Calculated properties

compound, space group, system, theory, remark, result
Mn5Fe2, C2/c, -, PBEsol+DMFT, -, largest local d moment surviving at long times in the paramagnet 0.355 μB; maximum short-time (τ = 0) d-shell moment 2.061 μB; ratio of the quasiparticle effective mass to the band mass 1.480
ordered Mg2Si0.25Sn0.75, Pm-3m, "Bi-for-Sn substitution, 1 of 6 replaced", r2SCAN, -, calculated E_gap (HOMO-LUMO) 0.000 eV
CsKS, P4/nmm, -, r²SCAN+D3(BJ), -, E_form -1.33 eV per atom
Zr6RuTe2, P31m, "neutral native Te interstitial, simulation box of 27 atoms", HISS, -, "near-Fermi-level density of states (DOS, window half-width ≈ 0.4 eV) 0.512 states/eV per atom"
NbMo3Se4Te4, P3m1, "I substituting for Te (site 2 of 4), 25% I", HSE06, "doubtful: the average over energy may be far from the value at the Fermi level itself, and can even change the other way", "near-Fermi-level density of states (DOS, window half-width ≈ 0.4 eV) 0.106 states/eV per atom"
Li2HgHF6, C2/m, -, r²SCAN+SOC, -, "near-Fermi-level density of states (DOS, window half-width ≈ 0.4 eV) 0.230 states/eV per atom"
α-quartz GeO2, -, "P-for-Ge substitution, 1 of 9 replaced", r2SCAN, doubtful, substitutional energy 0.28 eV
CaLaAl2Si2, P-3m1, "Hf-for-Ca substitution, 1 of 4 replaced", r²SCAN+D3(BJ), -, "near-Fermi-level density of states (DOS, window half-width ≈ 0.4 eV) 0.337 states/eV per atom"
Ba2Sr6Ca, C2/m, -, PBEsol, without LO-TO splitting, ω_max(Γ) 113 cm-1
LaZr15Si8, Imm2, -, PBEsol, -, "near-Fermi-level density of states (DOS, window half-width ≈ 0.4 eV) 0.680 states/eV per atom"
CaO3(100), Aea2, 11.3 Å slab, optB88-vdW, -, electron affinity 2.21 eV
SrPd2Ge2, I4/mmm, "Ta-for-Sr substitution, 1 of 5 replaced", PBEsol, -, "near-Fermi-level density of states (DOS, window half-width ≈ 0.4 eV) 0.543 states/eV per atom"
TaCo5, Cmmm, "Hf-for-Ta substitution, 1 of 6 replaced", r2SCAN, -, "near-Fermi-level density of states (DOS, window half-width ≈ 0.4 eV) 0.709 states/eV per atom; spin polarisation near the Fermi level -55.70 %; net spin magnetization integrated over the cell 39.14 μB; largest local magnetic moment (spin contribution) 1.766 μB"
Cu2HgSnS2Te2, C2, "Zn-for-Cu substitution, 1 of 8 replaced", HSE12, -, "near-Fermi-level density of states (DOS, window half-width ≈ 0.4 eV) 0.166 states/eV per atom"
sudovikovite (PtSe2), -, "Au-for-Pt substitution, 1 of 9 replaced", r²SCAN+D3(BJ), -, "near-Fermi-level density of states (DOS, window half-width ≈ 0.4 eV) 0.291 states/eV per atom"
InAlAs2, P3m1, "(11-20) surface, 16.6 Å film", PBEsol, -, electron affinity 4.01 eV